Q: What does DD-RSH-CAM give for a Cd atom occupying a Si lattice site (Cd_Si) in 3C-carborundum?
A: The distance between Cd and its nearest neighbor C in the +1 charge state is 2.18 Å, the Cd displacement from the ideal lattice site, charge state +1 is 0.00 Å, the distance between Cd and its nearest neighbor C in the 0 charge state is 2.12 Å, the Cd displacement from the ideal lattice site, charge state 0 is 0.04 Å, the distance between Cd and its nearest neighbor C in the -1 charge state is 2.14 Å and the Cd displacement from the ideal lattice site, charge state -1 is 0.03 Å.

Q: What does r2SCAN give for Cd on a lattice site (Cd_C) in carbon (C) [Fd-3m]?
A: The distance between Cd and its nearest neighbor C in the 0 charge state is 1.89 Å, the Cd displacement from the ideal lattice site, charge state 0 is 0.04 Å, the distance between Cd and its nearest neighbor C in the -1 charge state is 1.90 Å, the Cd displacement from the ideal lattice site, charge state -1 is 0.03 Å, the distance between Cd and its nearest neighbor C in the -2 charge state is 1.90 Å and the Cd displacement from the ideal lattice site, charge state -2 is 0.01 Å.